DFT results

Compound	Space group	Functional	Remark	Result
Fe3B4	Immm	DFT (r2SCAN)	-	second-order elastic constant C11 362 GPa; second-order elastic constant C12 174 GPa; second-order elastic constant C13 164 GPa; second-order elastic constant C22 512 GPa; second-order elastic constant C23 170 GPa; second-order elastic constant C33 525 GPa
rhombohedral La₃Ni₂Pt₇	R3̄m	DFT (r2SCAN)	-	second-order elastic constant C11 266 GPa; second-order elastic constant C12 129 GPa; second-order elastic constant C13 107 GPa; second-order elastic constant C33 246 GPa; second-order elastic constant C44 51.2 GPa; second-order elastic constant C14 9.5 GPa
monoclinic Gd₂Cl₃	C2/m	r²SCAN+rVV10	-	second-order elastic constant C44 16.4 GPa; second-order elastic constant C55 18.6 GPa; second-order elastic constant C66 22.5 GPa; second-order elastic constant C15 5.9 GPa; second-order elastic constant C25 4.8 GPa; second-order elastic constant C35 9.7 GPa
BaLaCl5	C2/c	r²SCAN+rVV10	-	second-order elastic constant C44 11.7 GPa; second-order elastic constant C55 24.9 GPa; second-order elastic constant C66 13.3 GPa; second-order elastic constant C15 7.3 GPa; second-order elastic constant C25 4.7 GPa; second-order elastic constant C35 3.8 GPa
cubic Hf₄Sb₃	I4̄3d	DFT (r2SCAN)	-	second-order elastic constant C11 227 GPa; second-order elastic constant C12 58.5 GPa; second-order elastic constant C44 50.5 GPa
monoclinic Sc₆Pt₅Ga	P2/m	DFT (r2SCAN)	-	second-order elastic constant C44 40.2 GPa; second-order elastic constant C55 26.8 GPa; second-order elastic constant C66 57.7 GPa; second-order elastic constant C15 -0.6 GPa; second-order elastic constant C25 0.1 GPa; second-order elastic constant C35 2.0 GPa
cubic CdSc₂S₄	Fd3̄m	DFT (r2SCAN)	-	second-order elastic constant C11 98.9 GPa; second-order elastic constant C12 65.8 GPa; second-order elastic constant C44 37.0 GPa
orthorhombic LaPdIn₄	Cmcm	DFT (r2SCAN)	-	second-order elastic constant C11 118 GPa; second-order elastic constant C12 38.7 GPa; second-order elastic constant C13 62.9 GPa; second-order elastic constant C22 127 GPa; second-order elastic constant C23 46.0 GPa; second-order elastic constant C33 99.2 GPa
orthorhombic BaCaMgTe₃	Cmcm	r²SCAN+rVV10	elastically unstable	second-order elastic constant C44 -2.0 GPa; second-order elastic constant C55 22.6 GPa; second-order elastic constant C66 28.8 GPa
tetragonal Mg₄TaPt₅	P4/mmm	DFT (r2SCAN)	-	second-order elastic constant C11 268 GPa; second-order elastic constant C12 71.0 GPa; second-order elastic constant C13 124 GPa; second-order elastic constant C33 193 GPa; second-order elastic constant C44 94.7 GPa; second-order elastic constant C66 60.9 GPa
elpasolite Rb₂KGaF₆	Fm3̄m	DFT (r2SCAN)	-	second-order elastic constant C11 93.3 GPa; second-order elastic constant C12 18.5 GPa; second-order elastic constant C44 11.8 GPa
monoclinic Ta₂VO₆	C2/m	r²SCAN+U	-	second-order elastic constant C46 8.5 GPa
tetragonal Ca₂MgIn₈	P4/mmm	DFT (r2SCAN)	-	second-order elastic constant C11 64.5 GPa; second-order elastic constant C12 18.5 GPa; second-order elastic constant C13 36.3 GPa; second-order elastic constant C33 55.7 GPa; second-order elastic constant C44 24.8 GPa; second-order elastic constant C66 10.9 GPa
monoclinic CaCoSi₂O₆	C2/c	r²SCAN+U	-	second-order elastic constant C11 213 GPa; second-order elastic constant C12 86.2 GPa; second-order elastic constant C13 68.4 GPa; second-order elastic constant C22 172 GPa; second-order elastic constant C23 72.8 GPa; second-order elastic constant C33 275 GPa
monoclinic BaMg₁₁Ag	C2/m	DFT (r2SCAN)	-	second-order elastic constant C11 63.9 GPa; second-order elastic constant C12 21.0 GPa; second-order elastic constant C13 22.9 GPa; second-order elastic constant C22 65.5 GPa; second-order elastic constant C23 26.9 GPa; second-order elastic constant C33 60.9 GPa
hexagonal V₄AlC₂S	P6̄m2	DFT (r2SCAN)	-	second-order elastic constant C11 357 GPa; second-order elastic constant C12 82.3 GPa; second-order elastic constant C13 128 GPa; second-order elastic constant C33 333 GPa; second-order elastic constant C44 156 GPa